LDA predicts that MgTiO3 (space group I4/mcm) (remark: doubtful) has a reciprocal of the direction-averaged inverse hole effective mass of 0.621 m_e.

WC gives TaRhRu2 (space group P4/mmm) a density of states within about 0.2 eV of the Fermi energy of 0.957 states/eV per atom and a ⟨vF⟩ of 4.693 10⁵ m/s.